| Crystal | Space group | System | Method | Remark | Energy difference ΔE with respect to the I212121 ordered configuration [meV/atom] |
|---|---|---|---|---|---|
| AgGaSSe | P1 | P1 order with 67% unlike pairs | AM05 | doubtful: it includes the strain energy of another functional's geometry | -1.552 |